At the r²SCAN level, La3O21Ru3Sr8 in P1 shows a hole effective mass m_h* at 3° from [010] of 33 m₀.
At the r²SCAN level, ClGdO4W in C2/m shows a shear modulus G of 19.9 GPa, a Young modulus of 54.9 GPa, a Poisson's ratio (μ) of 0.38, a mass per unit volume of 5.83 g/cm^3, a bulk modulus B of 73.8 GPa and a universal anisotropy index A^U of 8.8.
At the r²SCAN level, Au4GeMg in C2/c shows a DOS at the Fermi level (SOC included) of 0.29 per eV per atom.
According to r²SCAN, Ir2La6Pt in P-31m has a 450 nm reflectance of 33 %, a 550 nm reflectance of 48 %, a 633 nm reflectance of 57 % and a 650 nm reflectance of 58 %.
At the r²SCAN level, C2CaCs2O6 in R-3m shows a volume per atom of 16.5 Å3/atom.
According to r²SCAN, CdZnS2 in P-4m2 has a Cd-site V_zz of -3.92 ×10²¹ V/m², a (V_xx − V_yy)/V_zz at the Cd site of 0.00, a Zn-site V_zz of 1.47 ×10²¹ V/m², a (V_xx − V_yy)/V_zz at the Zn site of 0.00, a magnitude of e²qQ/h at the Zn site of 4.35 MHz and a highest nuclear quadrupole resonance frequency of zinc of 1.30 MHz.
According to r²SCAN, BaF4Pb in P4/mmm has an electron effective mass m* of 0.54 m₀.
At the r2SCAN+rVV10 level, orthorhombic BrTl shows a Tl-site V_zz of 3.66 ×10²¹ V/m², a (V_xx − V_yy)/V_zz at the Tl site of 0.62, a Br-site V_zz of -1.52 ×10²¹ V/m², a (V_xx − V_yy)/V_zz at the Br site of 0.87, a magnitude of e²qQ/h at the Br site of 11.4 MHz and a highest nuclear quadrupole resonance frequency of bromine of 6.36 MHz.
At the r²SCAN level, YOs2Si2 in I4/mmm shows a plasma energy ħω_p of 4.77 eV, a root-mean-square Fermi velocity of 5.34 ×10⁵ m/s, a ρλ of 12.1 ×10⁻¹⁶ Ω m², a lowest free-carrier plasma energy of 4.36 eV, a max. plasma freq. of 5.51 eV and a ρλ along the most favorable axis of 9.28 ×10⁻¹⁶ Ω m².
According to r²SCAN, C3MgZr4 in R-3m has a volume per atom of 16.0 Å3/atom.
At the r²SCAN level, Mg14MnSb in P-6m2 shows a volume per atom of 22.0 Å3/atom.
According to r²SCAN, Mg3Cu2Al7 in R-3m has a Cu-site V_zz of -1.79 ×10²¹ V/m², a (V_xx − V_yy)/V_zz at the Cu site of 0.00, a magnitude of e²qQ/h at the Cu site of 9.51 MHz and a highest nuclear quadrupole resonance frequency of copper of 4.76 MHz.
At the r²SCAN level, Ir2MoZn2 in Cmmm shows a DOS at the Fermi level (SOC included) of 0.44 per eV per atom.
At the r2SCAN+rVV10 level, K2BaSn2S4 in C2/m shows a volume per atom of 29.5 Å3/atom.
According to r²SCAN, Ag3Au2 in Immm has a nearest-neighbour Ag–Ag distance of 2.89 Å and a first-neighbor distance r(Ag–Au) of 2.89 Å.
According to r²SCAN, Pd4Te in Fdd2 has an occupation n_4d per Pd atom of 9.3, a Pd 4d-band center vs. E_F (occupied states) of -2.56 eV, an occupation n_5s per Te atom of 1.7, a Te 5s-band center vs. E_F (occupied states) of -12.51 eV, an occupation n_5p per Te atom of 3.8 and a Te 5p-band center vs. E_F (occupied states) of -5.21 eV.